DFT results

cotunnite hafnium oxide in Pnma, H in an interstitial position, in the growth regime where the defect forms most readily by r2SCAN with HSE06 band edges → defect formation energy E^f for a mid-gap Fermi level 1.45 eV
K2NiF4-type dicalcium silicate in I4/mmm, interstitial O by r2SCAN with HSE06 band edges → N$_{unpaired}$ (q = +1) 1, N$_{unpaired}$ (q = 0) 0.00, N$_{unpaired}$ (q = -1) 1, N$_{unpaired}$ (q = -2) 0.00
strontium lanthanum copper silicide SrLaCu$_{2}$Si$_{2}$ in P-3m1, (10-10) face, Cu (out of CuSi) termination above Si (out of CuSi) and SrLa by r²SCAN → work function φ 3.8 eV
strontium magnesium molybdate in I4/m, Nb substituting for Mo by r2SCAN with HSE06 band edges → N$_{unpaired}$ (q = +1) 0.00, N$_{unpaired}$ (q = 0) 1, N$_{unpaired}$ (q = -1) 0.00